Within rev-vdW-DF2, MoO2F2* on H-precovered Mo(110), 10.7 H nm⁻² (supercell area of 1.12 nm²) is found to have a shortest bond from adsorbate Mo to surface Mo of 2.60 Å, a shortest bond from adsorbate O to surface Mo of 2.08 Å, a Mo-F bond length within the adsorbate of 1.89 Å and a Mo-O bond length within the adsorbate of 2.08 Å.